Computed values

Task: estimate the GGA-PBE result for CuAl5Ag [P-6m2, hexagonal].
Answer: volume 16.0 Å³ per atom

Q: What does r2SCAN meta-GGA give for In5NAs4 [R3m] (+2.25% shear strain between [0001] and [1-100])?
A: The electronic density of states near the Fermi level (within about 0.2 eV) is 0.070 states/eV per atom, the strain energy Es is 0.982 meV/atom and the σ_shear is 0.541 GPa.

Task: estimate the GGA-PBE result for zinc metasilicate [R32, rhombohedral].
Answer: average electron effective mass 0.32 m₀

Task: estimate the SevenNet-0 (machine-learned potential) result for Bi2GaTl [P4/mmm, tetragonal].
Answer: G_VRH 3.87 GPa, Young's modulus E in the Hill approximation 11.19 GPa, elastic constant C11 42.27 GPa, elastic constant C12 38.86 GPa, elastic constant C13 29.63 GPa and elastic constant C33 36.71 GPa

Q: What does DFT-LDA give for orthorhombic-I hafnium oxide [Pbca, orthorhombic] (-1.6% biaxial strain in the (001) plane)?
A: The calculated bandgap is 3.84 eV.
As measured, unstrained HfO2 (phase not stated) has a band gap of 5.8 eV (approximate value).

Task: estimate the GGA-PBEsol result for PbBi [P4/mmm] (-3% biaxial strain in the (110) plane, other dimensions held) (remark: doubtful).
Answer: strain energy Es 20.47 meV/atom

Q: What does MACE-MPA-0 (machine-learned potential) give for ZnMgSiO4 [Imma, orthorhombic] (-1.2% uniaxial strain along [010])?
A: The strain energy Es is 0.987 meV/atom and the axial stress under uniaxial loading (tensile positive) is -2.640 GPa.

Q: What does GFN1-xTB (tight binding) give for a 2D sheet of zirconium diselenide (-1.2% uniaxial strain along a shortest lattice vector) (remark: without LO-TO splitting)?
A: The top zone-centre optical mode is 211 cm-1.

Task: estimate the PET-MAD-S 1.6 (machine-learned potential) result for WNa2Se4 [Fd-3m, cubic].
Answer: G_VRH 11.93 GPa, Young's modulus E in the Hill approximation 30.95 GPa, elastic constant C11 48.74 GPa, elastic constant C12 13.85 GPa and elastic constant C44 9.21 GPa

Task: estimate the GGA-PBE result for ZrGeSiS6 [P2, monoclinic].
Answer: average electron effective mass 1.07 m₀

Task: estimate the DFT-LDA result for tin [Pm-3m, cubic].
Answer: electronic density of states near the Fermi level (within about 0.2 eV) 0.528 states/eV per atom, average band velocity magnitude at EF 13.81 10⁵ m/s, G_VRH 17.57 GPa, Young's modulus E in the Hill approximation 47.77 GPa, elastic constant C11 125.8 GPa and elastic constant C12 22.12 GPa
When Sn (I41/amd) is measured, the Young's modulus is 49.9 GPa (cast). When Sn (tetragonal, I41/amd) is measured, the shear modulus is 20.4 GPa (polycrystal).

Task: estimate the GGA-PBE result for Ni2CoRuSi8 [P4mm, tetragonal] (+1% biaxial strain in the (001) plane, other dimensions held).
Answer: electronic density of states near the Fermi level (within about 0.4 eV) 0.308 states/eV per atom, strain energy Es 2.736 meV/atom and average in-plane stress (tensile positive) 3.070 GPa

Q: What does DFT-LDA give for Zn4P3 [R-3m, rhombohedral]?
A: The heat of formation is 0.11 eV atom⁻¹.

Task: estimate the GGA-PBEsol result for CdMg5O6 [C2/m, monoclinic] (+1.5% biaxial strain in the (001) plane).
Answer: strain energy Es 4.423 meV/atom and average in-plane stress (tensile positive) 4.879 GPa

Task: estimate the PET-MAD-S 1.6 (machine-learned potential) result for GaAlSb2 [Cm].
Answer: G_VRH 29.22 GPa, Young's modulus E in the Hill approximation 73.49 GPa, polycrystalline Poisson's ratio ν (Hill average) 0.257, Vickers hardness predicted by an empirical model 4.413 GPa, speed of sound (longitudinal, polycrystalline) 4.302 km/s and isotropic aggregate VS 2.459 km/s
In the lab, Al0.5Ga0.5Sb (alloy, F-43m) shows a Knoop hardness of 335 kgf/mm² (polycrystal).

Q: What does DFT-LDA give for manganese ditelluride [P63/mmc, hexagonal]?
A: The magnetization M is 0.40 μB per atom.

Q: What does optB88-vdW give for ordered HfS0.5Se1.5 [P3m1, trigonal] (-1% biaxial strain in the (0001) plane)?
A: The volume is 24.4 Å³ per atom.

Task: estimate the GGA-PBE result for chalcopyrite lithium gallium selenide.
Answer: lowest zone-center optical phonon frequency (negative if imaginary) 71.79 cm-1

Task: estimate the GGA-PBEsol result for a 2D sheet of Sb2SeTe2 (remark: doubtful).
Answer: electron affinity 4.69 eV

Task: estimate the GGA-PBEsol result for a sheet of GaTe (+1.5% biaxial strain in its plane).
Answer: IP 5.29 eV

Task: estimate the GGA-PBE result for ZnSiS3 [R3c, rhombohedral] (+2% uniaxial strain along [0001], other dimensions held).
Answer: strain energy Es 2.314 meV/atom and axial stress under uniaxial loading (tensile positive) 2.357 GPa

Q: What does GGA-PBEsol give for Hg4Zn2Se3Te3 [Pm] (+3% biaxial strain in the (100) plane)?
A: The strain energy Es is 11.19 meV/atom and the average in-plane stress (tensile positive) is 2.067 GPa.

Task: estimate the WC result for AgMo7 [C2/m, monoclinic].
Answer: electronic density of states near the Fermi level (within about 0.2 eV) 0.681 states/eV per atom

Q: What does r2SCAN+D3(BJ) give for ordered MoS0.5Se1.5 [P-3m1, trigonal]?
A: The heat of formation is -0.82 eV atom⁻¹.

Q: What does r2SCAN meta-GGA give for ZrTi3V2N6 [Pmm2]?
A: The electronic density of states near the Fermi level (within about 0.4 eV) is 0.563 states/eV per atom.

Q: What does PET-OMat-S (machine-learned potential) give for CdAuYMg [F-43m, cubic]?
A: The G_VRH is 19.75 GPa, the Young's modulus E in the Hill approximation is 53.96 GPa, the elastic constant C11 is 80.55 GPa, the elastic constant C12 is 60.41 GPa, the elastic constant C44 is 30.93 GPa and the polycrystalline Poisson's ratio ν (Hill average) is 0.366.

Q: What does SevenNet-l3i5 (machine-learned potential) give for ordered ZrTa1.5Nb0.5N3 [P-6m2, hexagonal]?
A: The volume is 11.2 Å³ per atom.

Q: What does GGA-PBEsol give for GeSiO4 [Cmmm]?
A: The bulk modulus is 262 GPa.

Task: estimate the SevenNet-0 (machine-learned potential) result for GaScMgC2 [P-4m2, tetragonal].
Answer: volume 14.9 Å³ per atom

Task: estimate the r2SCAN meta-GGA result for gallium niobate [P-4m2, tetragonal].
Answer: calculated smallest valence-to-conduction band gap at the same k-point 2.735 eV

Task: estimate the r2SCAN meta-GGA result for ReMoSTe3 [P3m1].
Answer: calculated bandgap 0.00 eV

Q: What does GGA-PBE give for CuAl [P-1, triclinic] (+1% uniaxial strain along [001])?
A: The electronic density of states near the Fermi level (within about 0.2 eV) is 0.225 states/eV per atom, the strain energy Es is 0.787 meV/atom and the axial stress under uniaxial loading (tensile positive) is 1.740 GPa.